Simulation summary

| formula | space group | theory | result |
|---|---|---|---|
| WMnRa$_{2}$O$_{6}$ | #225 | r2SCAN+U | atomic volume 14 Å^3/atom |
| Mg$_3$Ag$_2$Ga$_4$ | C2/m | r²SCAN | reflectance at 450 nm 72 %; reflectance at 550 nm 69 %; reflectance at 633 nm 66 %; reflectance at 650 nm 66 % |
| Au$_5$GeBi$_2$ | Cm | r²SCAN | hyperbolic window width 0.00 eV; mean imaginary dielectric constant ε₂ due to interband transitions at wavelengths of 800 to 2500 nm 61 |
| BaB12H12 | P31c | r²SCAN | enthalpy of formation -0.4 eV per atom |
| Ca$_4$Cu$_3$Si | Pmm2 | r²SCAN | Fermi-level DOS projected onto Ca 3d orbitals (per eV per Ca atom) 0.47; Fermi-level DOS projected onto Cu 3d orbitals (per eV per Cu atom) 0.062; Fermi-level DOS projected onto Si 3p orbitals (per eV per Si atom) 0.36 |
| ordered YCu$_2$Ge$_{1.5}$Si$_{0.5}$ | P-4m2 | r²SCAN | ε′(633 nm) 2.6; ε$_2$ at 633 nm 18 |
| C8H16B2CaN4 | Ccce | r2SCAN+rVV10 | average electron effective mass 3.60 mₑ |
| Ta$_5$V$_5$Si$_6$ | Amm2 | r²SCAN | average QTAIM atomic volume of Ta 15.4 Å3; average QTAIM atomic volume of V 10.3 Å3; average QTAIM atomic volume of Si 16.8 Å3 |
| Ba$_2$Pd$_3$AgGa$_4$ | P-4m2 | r²SCAN | principal EFG component V$_{zz}$ at the Ba site 0.76 ×10²¹ V/m²; EFG asymmetry parameter η at the Ba site 0.21; absolute value of eQV_zz/h at the barium nucleus 4.33 MHz; highest Ba NQR frequency 2.18 MHz; principal EFG component V$_{zz}$ at the Ag site 9.71 ×10²¹ V/m²; EFG asymmetry parameter η at the Ag site 0.00 |
| Na$_9$U$_3$Si$_4$O$_{20}$F$_2$ | P2/m | r2SCAN+U shifted to the HSE06 gap | refractive index n along [010] at λ = 589 nm 1.67; n(589 nm) at 32° from the a axis 1.71; refractive index at 589 nm at 27° to the c axis 1.75 |
| RaPa$_2$N$_4$ | Fd-3m | r²SCAN | average electron effective mass 1.80 mₑ |
| LaNiCu2 | Cmcm | r²SCAN | CIELAB lightness L* 77; CIE 1976 a* coordinate 0.00; colour coordinate b* 3; chroma C* 3 |
| Sr2PdMoO6 | C2/m | r²SCAN | NN Mo–O separation 1.87 Å; NN Pd–O separation 2.01 Å; NN Sr–O separation 2.44 Å |
| Li2PuSnBr8 | P-1 | r2SCAN+rVV10 shifted to the HSE06 gap | long-wavelength refractive index 2.23; electronic part of the relative permittivity (ε$_{el}$) 4.97; index of refraction at 589 nm 2.08; birefringence in the long-wavelength limit 0.418; double refraction for 589 nm light 0.270; E$_{onset}$ (direct absorption, α = 1/μm) 1.07 eV |
| Sr$_2$ScAu$_3$Sn$_4$ | P-4m2 | r²SCAN | g(E$_F$) 0.34 per eV per atom |
| RbCeZnSe$_3$ | Cmcm | r2SCAN+rVV10 | centroid of the occupied Zn 3d PDOS (E$_{VBM}$ = 0) -7.73 eV; Se 4p orbital occupancy per atom 4.9; centroid of the occupied Se 4p PDOS (E$_{VBM}$ = 0) -2.94 eV |
| YMg12 | I4/mmm | r²SCAN | interband imaginary permittivity ε″ at 0.5 eV 110; interband imaginary permittivity ε″ at 0.75 eV 67; interband imaginary permittivity ε″ at 1 eV 56; interband imaginary permittivity ε″ at 1.25 eV 56; interband imaginary permittivity ε″ at 1.5 eV 45; interband imaginary permittivity ε″ at 2 eV 20 |
| PuRhGa | P-62m | r²SCAN | atomic volume 19 Å^3/atom |
| CuAu$_3$In | Pmmn | r²SCAN | absolute value of eQV_zz/h at the indium nucleus 215 MHz; highest In NQR frequency 34.5 MHz |
| HfGa$_2$Al$_3$ | P-4m2 | r²SCAN | ε′(633 nm) 0.70; ε$_2$ at 633 nm 33 |
| La$_2$Pd$_5$Sn$_2$ | P4/mmm | r²SCAN | La 5d orbital occupancy per atom 2.0; centre of gravity of the occupied La 5d states with respect to the Fermi energy -2.62 eV; La 4f orbital occupancy per atom 0.2; centre of gravity of the occupied La 4f states with respect to the Fermi energy -2.26 eV; Pd 4d orbital occupancy per atom 9.3; centre of gravity of the occupied Pd 4d states with respect to the Fermi energy -3.00 eV |
| Hf2Pt2GaBi | I-42d | r2SCAN shifted to the HSE06 gap + spin-orbit coupling | calculated onset energy in excess of the band gap E$_g$ 0.37 eV; E$_{onset}$ (direct absorption, α = 10/μm) 1.77 eV; linear absorption coefficient (direct transitions, 589 nm) 20 per μm; ideal solar conversion efficiency of a 0.5 micron thick PV cell without phonon-assisted absorption 22.3 % |
| C$_{24}$H$_{24}$MnN$_6$O$_{10}$ | P-1 | HSE06 | calculated electronic band gap 3.3 eV |
| AuU(PO$_4$)$_2$ | C2/m | r2SCAN+U | abs(m$_{spin}$) on U (SOC) 0.82 Bohr magnetons |
| Y$_2$Ni$_3$Si$_5$ | Ibam | r²SCAN | interband imaginary permittivity ε″ at 0.5 eV 63; interband imaginary permittivity ε″ at 0.75 eV 46; interband imaginary permittivity ε″ at 1 eV 37; interband imaginary permittivity ε″ at 1.25 eV 27; interband imaginary permittivity ε″ at 1.5 eV 20; interband imaginary permittivity ε″ at 2 eV 18 |
| Y$_4$PSe$_3$ | I4/mmm | r²SCAN | NN Y–P separation 2.71 Å; NN Y–Se separation 2.86 Å |
| Na$_4$ThNp$_3$S$_8$ | R-3m | r²SCAN | magnetic moment per atom 0.8 μ_B/atom |
| BaMg$_{10}$Au$_2$ | Fmmm | r²SCAN | g(E$_F$) 0.52 per eV per atom |
| Ti$_4$AlGeC$_2$ | P-6m2 | r²SCAN | avg. Bader charge (Ti) 1.49 e; avg. Bader charge (Al) -0.83 e; avg. Bader charge (Ge) -1.02 e; avg. Bader charge (C) -2.05 e |
| Ba$_7$Mn$_8$V$_2$O$_{10}$F$_{23}$ | Cmmm | r2SCAN+U | enthalpy of formation -3.2 eV per atom |
| AgRuTeO$_6$ | P-31c | r²SCAN | largest local spin moment inside an integration sphere 1.43 Bohr magnetons |
| K$_2$NpGeSe$_4$ | P2/m | r2SCAN+rVV10 | largest local spin moment inside an integration sphere 3.08 Bohr magnetons |